First-principles data

crystal, symmetry, method, mean atomic volume [Å^3/atom]
La2Ni3Sn4Zn, "P-4m2, tetragonal", DFT-r2SCAN, 21
AlCuHf2, "Amm2, orthorhombic", DFT-r2SCAN, 18
F5LiRh, "C2/c, monoclinic", DFT-r2SCAN, 12
ZrNbN, P4/nmm, DFT-r2SCAN, 14
Ag2CuMg, "Fm-3m, cubic", DFT-r2SCAN, 16
CaY2Pd, Cmcm, DFT-r2SCAN, 29
InK3S8U3, "R-3m, rhombohedral", r2SCAN+rVV10, 28
Au3Cu2Mg2, "Cmmm, orthorhombic", DFT-r2SCAN, 16
AuKPuSe3, "Cmcm, orthorhombic", r2SCAN+rVV10, 27
BiK3Pu3S8, "R-3m, rhombohedral", r2SCAN+rVV10, 28
Cl5MnTl2, "Cm, monoclinic", r2SCAN+U+rVV10, 28
FrO8P2Sb, "P-3, trigonal", DFT-r2SCAN, 16